DFT results

vdW-DF3-opt1 predicts that a neutral Tc vacancy in Cs₂TcBr₄I₂ [#139] (36-atom host supercell, chemical potentials taken from the elemental phases) (remark: doubtful: it includes the strain energy of another functional's geometry) has an energy of formation of 2.51 eV. rVV10 gives a neutral Sn self-interstitial in CaSn₂S₅ [#59] (32-atom host supercell, chemical potentials taken from the elemental phases) an energy of formation of -0.52 eV. DFT-PBEsol predicts that a neutral B vacancy (site 1 of 2) in In₂B₂PAs₃ [#8] (32-atom host supercell, chemical potentials taken from the elemental phases) has an energy of formation of -1.59 eV. MS1 gives neutral Ti on the W site (site 1 of 3) in TiTa₆W₅ [#71] (24-atom host supercell, chemical potentials taken from the elemental phases) (remark: doubtful: it includes the strain energy of another functional's geometry) an energy of formation of 0.35 eV. DFT-PBEsol predicts that a neutral Al-on-In antisite in In4GaAl3Sb8 [Fmm2] (32-atom cell, from the pure elements) (remark: doubtful: it relaxed to a cell whose proportions differ from the given one's by over 8%) has an energy of formation of -0.07 eV. MS0 predicts that a neutral O vacancy in a sheet of SrO₄Cl₂ (28-atom host supercell, chemical potentials taken from the elemental phases) has an energy of formation of 0.28 eV. DFT (LDA) gives neutral In on the Au site in NiAuIn₄ [#123] (24-atom host supercell, chemical potentials taken from the elemental phases) (remark: doubtful: it includes the strain energy of another functional's geometry) an energy of formation of 0.90 eV. r²SCAN+SOC predicts that a neutral Cd-on-As antisite in CdSiAs2 [P-4m2] (32-atom cell, from the pure elements) (remark: doubtful: it includes the strain energy of another functional's geometry) has an energy of formation of 1.18 eV. DFT-r2SCAN predicts that a neutral In-on-Nb antisite in NbCuIn2 [P4/mmm] (32-atom cell, from the pure elements) has an energy of formation of 2.37 eV. DFT-r2SCAN gives a neutral O vacancy in Sr2ZrAlO6 [Fm-3m] (30-atom cell, from the pure elements) (remark: doubtful) an energy of formation of 0.25 eV. mBEEF gives neutral Y on the W site in YWN₃ [#161] (40-atom host supercell, chemical potentials taken from the elemental phases) (remark: doubtful: it includes the strain energy of another functional's geometry) an energy of formation of 2.78 eV. DFT-r2SCAN predicts that neutral Mg on the Y site in Mg₃Y₃IrAgCu [#143] (27-atom host supercell, chemical potentials taken from the elemental phases) has an energy of formation of 0.88 eV. DFT-r2SCAN gives a neutral Ni vacancy in TiFeNiAl [#216] (32-atom host supercell, chemical potentials taken from the elemental phases) an energy of formation of 2.12 eV. DFT-r2SCAN predicts that neutral Pd on the Ga site in MgPd₂Ga [#194] (32-atom host supercell, chemical potentials taken from the elemental phases) has an energy of formation of 1.34 eV. rev-vdW-DF2 predicts that a neutral Ti-on-Pd antisite in TiRh2Pd [P4/mmm] (32-atom cell, from the pure elements) (remark: doubtful: it includes the strain energy of another functional's geometry) has an energy of formation of -0.69 eV. DFT-r2SCAN gives a neutral Al vacancy (next to 9 Al and 2 Mn) in MnFeAl12 [Amm2] (28-atom cell, from the pure elements) (remark: doubtful: the cells may be in different spin or electronic states, so their differences needn't come from the stated change) an energy of formation of 1.55 eV. DFT-r2SCAN gives a neutral C vacancy (next to 4 Hf and 2 Zr) in Hf₃ZrC₄ [#221] (32-atom host supercell, chemical potentials taken from the elemental phases) an energy of formation of 1.58 eV. DFT-PBEsol gives neutral Hg on the Si site in Li₂HgSiSe₄ [#121] (32-atom host supercell, chemical potentials taken from the elemental phases) an energy of formation of 3.06 eV. DFT-HSE06 gives a neutral Pt vacancy in LaPtCu₄ [#216] (24-atom host supercell, chemical potentials taken from the elemental phases) (remark: doubtful: it includes the strain energy of another functional's geometry) an energy of formation of 2.24 eV. DFT-HSE06 gives neutral Y on the La site (site 1 of 3) in La₅Y₃Sb₈ [#166] (32-atom host supercell, chemical potentials taken from the elemental phases) (remark: doubtful: it includes the strain energy of another functional's geometry) an energy of formation of 0.22 eV. DFT-PBEsol gives a neutral Ta vacancy in TaCu₃Zn₂ [#123] (24-atom host supercell, chemical potentials taken from the elemental phases) (remark: doubtful) an energy of formation of 2.59 eV. DFT-HSE06 predicts that neutral N on the C site (site 1 of 2) in Ti₂CN [#2] (24-atom host supercell, chemical potentials taken from the elemental phases) (remark: doubtful: it includes the strain energy of another functional's geometry) has an energy of formation of -1.49 eV. PET-MAD-S 1.6 (machine-learned potential) gives a neutral Cu vacancy (site 2 of 2) in TaRhCu₂ [#119] (36-atom host supercell, chemical potentials taken from the elemental phases) an energy of formation of 1.40 eV. DFT-r2SCAN gives a neutral Ni vacancy (next to 8 Al) in IrPt₂Ni₃Al₆ [#99] (48-atom host supercell, chemical potentials taken from the elemental phases) an energy of formation of 1.04 eV. rVV10 predicts that a neutral S self-interstitial in TiSn₃S₆Se₂ [#164] (36-atom host supercell, chemical potentials taken from the elemental phases) has an energy of formation of 1.16 eV. SevenNet-l3i5 (machine-learned potential) gives a neutral Al-on-In antisite (site 2 of 2) in ScIn2Al3N6 [Cm] (36-atom cell, from the pure elements) an energy of formation of -3.14 eV. SevenNet-0 (machine-learned potential) gives neutral interstitial N in Ba₈Sb₅Te [#82] (28-atom host supercell, chemical potentials taken from the elemental phases) an energy of formation of 0.83 eV. DFT-r2SCAN gives a neutral N vacancy (site 4 of 4) in TiW4CN4 [Amm2] (50-atom cell, from the pure elements) an energy of formation of 3.80 eV. r²SCAN+SOC gives a neutral Ta vacancy (next to 2 As and 4 P) in Ta₂Nb₄As₃P₃ [#44] (48-atom host supercell, chemical potentials taken from the elemental phases) (remark: doubtful: it includes the strain energy of another functional's geometry) an energy of formation of 3.94 eV. PET-MAD-S 1.6 (machine-learned potential) gives a neutral Al vacancy (next to 6 Al, 2 Pt, 4 Rh and 2 Ru) in RuRhPtAl3 [Amm2] (24-atom cell, from the pure elements) an energy of formation of 2.96 eV. DFT-HSE06 gives neutral interstitial O in Mg₂HgZn₂Se₅ [#8] (30-atom host supercell, chemical potentials taken from the elemental phases) (remark: doubtful: it includes the strain energy of another functional's geometry) an energy of formation of -0.25 eV. DFT-HSE06 predicts that neutral interstitial O in AuAg₁₄Bi [#38] (32-atom host supercell, chemical potentials taken from the elemental phases) (remark: doubtful: it includes the strain energy of another functional's geometry) has an energy of formation of 0.76 eV.